Calculated properties

According to PET-MAD-S 1.6 (machine-learned potential), PbFBr (P4/nmm) (remark: doubtful: it includes the strain energy of another functional's geometry) has a relative energy E_rel (reference: Cmcm structure) of -60.74 meV/atom.